First-principles data

- RbLiWBr₆ [C2/c, no. 15]: r²SCAN+U+rVV10 shifted to the HSE06 gap theoretical absorption threshold measured from the band-gap energy 0.18 eV, energy at which direct absorption first reaches 10 per micrometre 2.79 eV, absorption coefficient at 589 nm from direct transitions 5.5 per μm, photovoltaic efficiency limit of a 0.5 μm film from direct optical transitions 21.0 %